Simulation summary

amorphous Hf$_2$Si$_2$O$_5$N$_2$ network, reaction Si-O + H2 → Si-H + H-O of one molecule with one Si-O bond, lowest of all such bonds tested / PBE0-D3(BJ) on r2SCAN+rVV10 geometries (remark: barely checked against measurements; a learned potential made the glass; probably about 0.2 eV too low, to judge by coupled cluster on molecules; the search is unsure in glasses with a metal; the attacked bond doesn't fully break; a higher saddle may lie on the way) / E(TS) − E(free molecule) − E(empty glass): 1.23 eV
bond-switching model of amorphous SiO$_2$ at normal density, reaction Si-O + H2 → Si-H + H-O of one molecule with one Si-O bond, site selected for a low-lying product state, Si–O distance 1.64 Å, first shell of 4 O for the attacked Si and 2 Si for the leaving O, Si–O–Si = 143° / PBE0-D3(BJ) on r2SCAN+rVV10 geometries (remark: barely checked against measurements; the glass is a bond-switching model; probably about 0.2 eV too low, to judge by coupled cluster on molecules) / E(TS) − E(free molecule) − E(empty glass): 2.03 eV / activation energy relative to the molecule's lowest-energy state next to the bond: 2.17 eV
amorphous Si$_{44}$O$_{66}$ cell representing SiOₓ at x = 1.5, reaction Si-O + HCl → Si-Cl + H-O of one molecule with one Si-O bond, attack on Si bonded to 3 O and 1 Si at one representative 1.63 Å bond, leaving O bonded to 2 Si, 146° bond angle at that O / r2SCAN+rVV10 (remark: barely checked against measurements; the glass is a bond-switching model; probably about 0.2 eV too low, to judge by coupled cluster on molecules; the attacked bond doesn't fully break) / E(TS) − E(free molecule) − E(empty glass): 1.29 eV / activation energy relative to the molecule's lowest-energy state next to the bond: 1.15 eV